{"compound": "triclinic Ni3Mo2O8(SeO3)", "space_group": "#2", "system": "(100) face, outermost layer O, subsurface Ni, O, O and MoO", "method": "r²SCAN+U", "surface energy [J m⁻²]": 0.70}
{"compound": "tetragonal MnGa2Se4(101) surface", "space_group": "#111", "system": "outermost layer a half-occupied layer of GaSe2, subsurface Se", "method": "r²SCAN+rVV10", "surface energy [J m⁻²]": 0.71}
{"compound": "tetragonal MgZnSe2(101) surface", "space_group": "#122", "system": "outermost layer a half-occupied layer of Se, subsurface Mg", "method": "r²SCAN+rVV10", "surface energy [J m⁻²]": 0.76}
{"compound": "triclinic C10H8CdClN3O2(100) surface", "space_group": "#2", "system": "outermost layer a half-occupied layer of H, subsurface H", "method": "r²SCAN+rVV10", "surface energy [J m⁻²]": 0.13}
{"compound": "TbAuGe", "space_group": "P63mc", "system": "(10-10) surface, ending in AuGe over 2 Tb", "method": "r²SCAN", "surface energy [J m⁻²]": 1.52}
{"compound": "Tm2OS2", "space_group": "P21/c", "system": "(001) surface, ending in S over S and O", "method": "r²SCAN", "surface energy [J m⁻²]": 0.92}
{"compound": "rhombohedral LiSr3SbO6(01-12) surface", "space_group": "#167", "system": "outermost layer a half-occupied layer of LiSr, subsurface O", "method": "r²SCAN", "surface energy [J m⁻²]": 1.09}
{"compound": "monoclinic Sr2CoWO6(10-1) surface", "system": "outermost layer O, subsurface O and O", "method": "r²SCAN+U", "surface energy [J m⁻²]": 1.12}